Calculated properties

near-interface C dangling bond with three Si neighbours in SiO₂ on the polar 4H-SiC surfaces, 0.8 Å into the 4H-SiC from interface 2, the C face, (000-1), of 4H-SiC against SiO2, total charge +1, reaction: C-F → bare C + F in a nearby bond
functional: r²SCAN
remark: one path at one site in one model; not checked against measurements
energy of the transition state relative to the neutral passivated site alone and a hole at the valence edge of 4H-SiC: 3.70 eV
energy of the final state relative to the neutral passivated site alone and a hole at the valence edge of 4H-SiC: 3.48 eV